First-principles data

compound  symmetry  theory  energy of formation [eV/atom]
AlPON2  Cc  r2SCAN  -1.6